Computed values

When SiTi (space group #65) (+0.5% [001] uniaxial strain) is calculated with SG4, the lowest optical phonon at the zone centre (negative if imaginary) is 155.1 cm⁻¹.
We ran PET-OMat-S (machine-learned potential) on HfN$_4$Ru$_2$V (space group #156) and found that its lowest optical phonon at the zone centre (negative if imaginary) is -113.6 cm⁻¹.
When AlGa2N2P (space group Imm2) is calculated with DFT-PBEsol, the lowest optical phonon at the zone centre (negative if imaginary) is 149.4 cm⁻¹.
We ran DFT-r2SCAN on AmO2 (space group Fm-3m) (+2.25% biaxial strain in the (001) plane) and found that its lowest optical phonon at the zone centre (negative if imaginary) is 318.4 cm⁻¹.